rigid-ion Morse (force field) run on quartz-type GeO2, (0001) facet, 9.5 Å thin film finished: surface formation energy = 1.22 J/m²